Calculated properties

* amorphous Ga-Zn oxide (Ga:Zn = 1:5), Zn atom (bonded to 4 O at 1.96 to 2.15 Å), defect-free, quenched sample 7: r2SCAN with semicore states (remark: such values missed their lab check; a learned potential made the glass) quadrupole coupling C_Q of ⁶⁷Zn -15.1 MHz
* amorphous In-Zn mixed oxide with a molar In-to-Zn ratio of 1:2, Zn atom (bonded to 4 O; 3.88 Å from the defect) at an O vacancy (charge +2; the missing O was bonded to 2 In and 2 Zn; nearest metals In at 2.4 Å, Zn at 2.5 Å, Zn at 2.7 Å, In at 2.8 Å and Zn at 2.9 Å): r²SCAN (remark: such values missed their lab check; a learned potential made the glass; includes a lasting rearrangement of the glass) quadrupole coupling C_Q of ⁶⁷Zn 26.5 MHz, field-gradient asymmetry η 0.72
* amorphous Ga-Zn mixed oxide with a molar Ga-to-Zn ratio of 1:1, Zn atom (bonded to 4 O; 3.07 Å from the defect) at interstitial H (charge +1; as a hydroxyl; nearest metals Ga at 2.4 Å, Ga at 2.5 Å, Ga at 2.6 Å, Zn at 2.9 Å and Zn at 3.1 Å): r²SCAN (remark: such values missed their lab check; a learned potential made the glass; includes a lasting rearrangement of the glass) quadrupole coupling C_Q of ⁶⁷Zn 26.1 MHz, field-gradient asymmetry η 0.80
* amorphous In-Zn mixed oxide with a molar In-to-Zn ratio of 1:5, Zn atom (bonded to 3 O and 1 H; to 3 O without the defect; 1.64 Å from the defect) at interstitial H (charge -1; as H on metal; nearest metals Zn at 1.6 Å, Zn at 1.6 Å, Zn at 2.6 Å, Zn at 2.7 Å and Zn at 2.9 Å): HSE06 on r2SCAN geometries (remark: such values missed their lab check; a learned potential made the glass; the structure isn't a minimum in HSE06; usually not the lowest form at this charge; includes a lasting rearrangement of the glass; the sign means little, as η is near 1) quadrupole coupling C_Q of ⁶⁷Zn -12.0 MHz
* amorphous Ga-Zn oxide (Ga:Zn = 2:1), Zn atom (bonded to 4 O; 3.98 Å from the defect) at an O vacancy holding two H (charge 0; as two H on metals; the missing O was bonded to 2 Ga and 1 Zn; nearest metals Ga at 1.7 Å, Zn at 1.8 Å, Ga at 2.1 Å, Ga at 3.0 Å and Ga at 3.3 Å): r²SCAN (remark: such values missed their lab check; a learned potential made the glass) quadrupole coupling C_Q of ⁶⁷Zn 31.5 MHz, field-gradient asymmetry η 0.43
* amorphous In-Zn mixed oxide with a molar In-to-Zn ratio of 1:3, Zn atom (with a share of the trapped electrons; neighbours O at 1.94, 2.02 and 2.04 Å; nearest metal Zn at 2.69 Å; 1.44 Å from the defect) at an O vacancy with one H 3.0 Å away (charge -1; as H on metal; the missing O was bonded to 1 In and 3 Zn; the metals nearest to the vacant site are Zn at 1.4 Å, Zn at 1.5 Å, In at 2.1 Å, Zn at 2.5 Å and Zn at 3.2 Å): HSE06 on r2SCAN geometries (remark: such values missed their lab check; a learned potential made the glass; it may ionize in a larger cell; metals trap two of the electrons, and in HSE06 such forms are almost never as stable as charge +1) quadrupole coupling C_Q of ⁶⁷Zn -12.1 MHz, field-gradient asymmetry η 0.09